First-principles data

Task: estimate the ωB97M-V//ωB97X-D3(BJ) result for gaseous TiCpBr2⁻ (anion of: dibromo(cyclopentadienyl)titanium).
Answer: ground state multiplicity M 3

Q: What does r²SCAN ΔSCF give for an O atom (neighbours Zn at 1.85 Å (which has 3 O), Ga at 1.89 Å (4 O), In at 2.12 Å (3 O); 2.71 Å from the defect) at an O vacancy holding one H (charge +1; as H on metal; the missing O was bonded to 2 In and 1 Zn; nearest metals In at 2.1 Å, Zn at 2.5 Å, In at 2.6 Å, Zn at 2.9 Å and Zn at 3.7 Å) in low-density a-InGaZnO4 (ρ = 4.75 g/cm³) (remark: not checked against measurements; a learned potential made the glass; without the cell's charged background, about 0.2 eV higher per unit of positive charge)?
A: The XPS chemical shift ΔEb of the O 1s level relative to its mean in the defect-free film is 0.38 eV.

Q: What does transition-state theory on r²SCAN+rVV10 give for the reaction [C4H9S]* + Ru(tmm)(CO)3 → [C4H9S]Ru(tmm)(CO)2* + CO (Ru(tmm)(CO)3 = tricarbonyl(trimethylenemethane)ruthenium) at a full inhibitor layer of butanethiol (bound by BuSH → C4H9S* + ½ H2; 6.1 per nm²) on clean (111) facet of Cu (1.48 nm² cell, gas at 10 Pa) (remark: not checked against measurements; from a constrained structure, not a true saddle; with estimated vibrations)?
A: The log10 A (s⁻¹), reaction from the adsorbed state, 250 °C is 13.0 and the log10 of the rate constant from the adsorbed state in s⁻¹ at 250 °C is -59.1.

Q: What does r²SCAN+rVV10//rev-vdW-DF2 give for the reaction Ir(CH2CHCHCH2)(Cp)* + O* → Ir(cyclo[CCHCHCHCH])(CH2CHCHCH2)* + OH* on Ir(211) (remark: the same calculation in rev-vdW-DF2 missed its lab check; the barrier may be far too high, as the path may not begin at the reactant's lowest pose)?
A: The transition-state energy relative to the separately adsorbed reactants is 1.49 eV.

Task: estimate the LAK on r²SCAN geometries result for an In atom (neighbours O at 2.12, 2.15, 2.21, 2.27, 2.29 and 2.38 Å; nearest metal In at 3.39 Å; 5.1 Å from the defect) at an O vacancy (charge +1; the missing O was bonded to 2 Ga and 1 Zn; nearest metals Ga at 1.8 Å, Ga at 1.9 Å, Zn at 2.1 Å, Ga at 3.2 Å and In at 3.5 Å) in amorphous In-Ga-Zn oxide (In:Ga:Zn = 10:1:1) (remark: a learned potential made the glass; it may ionize in a larger cell; this form is never the stable one in HSE06).
Answer: s contribution to the local spin moment in the PAW sphere 0.004 electrons, p-orbital spin population in the atom's PAW sphere 0.001 electrons and l = 2 spin population in the atom's PAW augmentation sphere 0.000 electrons

Q: What does rev-vdW-DF2//r²SCAN+rVV10 give for initially bare bixbyite In2O3(111), after replacing 3.4 O per nm² by S (1.78 nm² cell)?
A: The vacuum level offset between the modified and unmodified surfaces (modified minus unmodified), referenced to the bulk-like region of the slab is 0.48 eV.

Q: What does harmonic transition-state theory on RPBE//rev-vdW-DF2 give for the reaction Rh(cod)(Cp)* + O* → Rh(cyclo[CCHCHCHCH])(cod)* + OH* on Rh(211) (cod: 1,5-cyclooctadiene)?
A: The log10(kf/s⁻¹) at 200 °C, per site at unit coverages is 2.9, the log10(kf/s⁻¹) at 300 °C, per site at unit coverages is 4.8, the log10(kf/s⁻¹) at 400 °C, per site at unit coverages is 6.1 and the log10 of the site-normalized backward rate constant in s⁻¹ at unit coverages, 300 °C is -9.5.

Q: What does r²SCAN-D4//ωB97X-D3(BJ) give for the gas-phase dissociation HfCl3(StBu) → HfCl3 + StBu (remark: not checked against measurements)?
A: The bond cleavage energy at 0 K is 3.90 eV.